| Compound | Case | Theory | Remark | Impurity segregation energy with respect to the substitutional position in bulk Ru (negative = attractive) [eV] |
|---|---|---|---|---|
| Mg at the (10-12)[1-210] symmetric tilt grain boundary in hcp Ru | substituting on the most compressed Ru site, one solute atom per 0.69 nm² | r2SCAN | this method missed its lab check | -0.29 |